r²SCAN run on fluorite calcium fluoride, O-F pair (O_{F}–F_{i}), charge 0, C3v symmetry, atom: the defect's O, with 1 F and 4 Ca as neighbours (remark: the ground state's spin is unsure; the defect has a further local mode, which wasn't calculated) finished: on-site force constant (stiffest axis, with all other atoms held) = 26.5 eV/Å², on-site force constant (middle axis, with all other atoms held) = 5.00 eV/Å², on-site force constant (softest axis, with all other atoms held) = 4.97 eV/Å²
HISS run on Cl on O's site in amorphous Ga-Zn oxide (Ga:Zn = 1:1), mean over sites, Fermi level at the conduction band minimum, against ½Cl2 and ½O2 (remark: a learned potential made the glass; not checked against measurements; some of its traps are shallow in r2SCAN, and may ionise in a larger cell) finished: formation energy (charge -1) = 2.41 eV
HSE06 run on 4H-silicon carbide, Be-Cl pair (Be_{Si}–Cl_{C}), most stable geometry for each charge state (remark: not checked against measurements) finished: change in formation energy at a hydrostatic volume change of -1.5% (charge 0) = 175 meV, change in formation energy at a hydrostatic volume change of +1.5% (charge 0) = -177 meV, change in formation energy at -2% biaxial strain in the (001) plane (charge 0) = 408 meV, change in formation energy at +2% biaxial strain in the (001) plane (charge 0) = -477 meV, change in formation energy at -1% strain under uniaxial stress along [100] in the most favourable orientation (charge 0) = 69 meV, change in formation energy at +1% strain under uniaxial stress along [100] in the most favourable orientation (charge 0) = -104 meV
transition-state theory on r²SCAN+rVV10 run on amorphous phase of HfAl2O5, one H2 molecule, diffusion bottleneck in a single cell, its center 1.61 Å from the closest atom of the guest-free glass, closest contact d(H–O) = 1.74 Å (remark: not checked against measurements; a learned potential made the glass; bonds of the glass change; for the intact gas, which may also react with the glass; one of the path's saddles is unconfirmed, so the barrier may be too low; uncertain by an order of magnitude or more; a real film may be far more permeable) finished: log10 of the permeability in mol/(m s Pa) (that cell's, dilute gas, 25 °C) = -54.3, log10 of the permeability in mol/(m s Pa) (that cell's, dilute gas, 200 °C) = -39.4, log10 of the permeability in mol/(m s Pa) (that cell's, dilute gas, 400 °C) = -31.8
optB88-vdW//rev-vdW-DF2 run on Rh(CH2CHCH2)(CO)2 adsorbed on Si-terminated MnP-type RhSi(011) (axes b < a < c) precovered with 7.6 I per nm², 1.58 nm² cell (remark: the same calculation in rev-vdW-DF2 missed its lab check on clean surfaces; an adsorbed state may be short-lived) finished: adsorption energy (negative if bound) = -0.76 eV
r²SCAN+rVV10 run on m-ZrO2 (010) slab in vacuum (P21/c, 6 cation layers), 27 Å² surface cell, 2 H2O added to each of the top and bottom faces (remark: not checked against measurements; sensitive to the arrangement of H; the k-mesh can miss a band edge) finished: ionisation energy (mean of both faces) = 6.13 eV, electron affinity (mean of both faces) = 1.87 eV
PBEsol ΔSCF on HSE06 geometries run on Al2O3 on the As-terminated (001) face of In0.5Ga0.5As, As atom (bonded to 1 Ga at 2.42 Å, 1 Al at 2.57 Å and 1 In at 2.69 Å; 4.2 Å from the defect's centre; 0.6 Å into the In0.5Ga0.5As from the interface) at an As dangling bond (backed by one As, one Ga and one In) with O in place of the As (charge -2; 1.6 Å into the In0.5Ga0.5As from the interface) in a stack (remark: atoms' shifts narrowly missed their lab check; one small model of the interface; the alloy is an ordered stand-in; includes a wider rearrangement of the stack) finished: core-level As 3d binding-energy shift (relative to the mean line inside the In0.5Ga0.5As without the defect) = -0.88 eV, initial-state part of the As 3d shift (relative to the mean line inside the In0.5Ga0.5As without the defect) = -0.95 eV, final-state (screening) part of the As 3d shift (relative to the mean line inside the In0.5Ga0.5As without the defect) = 0.07 eV
r²SCAN+rVV10 run on ZrCp(NMe2)3 adsorbed on amorphous Al2O3 with 7.2 F per nm², intact molecule, surface coverage 0.45 nm^-2 (remark: one small patch, and a learned potential made the glass; the surface is metastable, as it has a lower form; a bond of the surface opens) finished: net Bader charge on the adsorbate = 0.10 e, vacuum level shift on adsorption = -1.08 eV
optB88-vdW on rev-vdW-DF2 geometries run on pristine NiAl(110), ordered monolayer of the carboxylic acid C8H8O2 (R-COOH → RCOO* + ½ H2, R = benzyl), molecules packed at 3.46 per nm², 2 to a cell (remark: this kind of calculation missed its lab check; such changes were mostly too negative; noisy by about 0.05 eV) finished: change in work function on coating = -1.41 eV
PBE0-D3(BJ) on r²SCAN+rVV10 geometries run on densified amorphous SiO2, reaction Si-O + NH3 → Si-NH2 + H-O of one molecule with one Si-O bond, at one 1.61 Å bond picked as typical, with the attacked Si bonded to 4 O, and the leaving O to 2 Si at an angle of 148° to the bond (remark: not checked against measurements; the glass is a bond-switching model) finished: energy of the molecule beside the bond before it reacts (relative to the free gas and the empty glass) = -0.10 eV
r²SCAN+rVV10 run on Ta(110)-supported Fe5 cluster, lowest-energy flat-lying configuration finished: shortest Fe-Fe distance within the cluster = 2.49 Å, shortest distance to a surface Ta atom = 2.42 Å, net Bader charge on the cluster = -1.40 e, net Hirshfeld spin moment on the cluster = 14.1 μB, adhesion energy against the free cluster frozen in this shape (positive if bound) = 15.14 eV
HSE06 on r²SCAN geometries run on In-Zn-O in the amorphous phase (In:Zn at. ratio 2:1), H atom (neighbours In at 1.82 Å (which has 4 O), In at 2.27 Å (5 O); nearest O at 2.81 and 2.89 Å) at an O vacancy holding one H (charge +1; as H on metal; the missing O was bonded to 4 In; nearest metals In at 1.9 Å, In at 2.4 Å, In at 2.4 Å, In at 2.8 Å and Zn at 3.5 Å) (remark: such values missed their lab check, which had only other elements; a learned potential made the glass) finished: quadrupole coupling C_Q of ²H = 0.058 MHz, field-gradient asymmetry η = 0.07